Simulation summary

| crystal | space group | theory | remark | top zone-centre optical mode [cm^-1] |
|---|---|---|---|---|
| MnFe<sub>3</sub>Co<sub>3</sub> | R3m, no. 160 | MACE-MPA-0 (machine-learned potential) | without LO-TO splitting | 219 |
| RuNi<sub>4</sub>Ga<sub>5</sub> | P4/mmm, no. 123 | DFT (PBEsol) | without LO-TO splitting | 239 |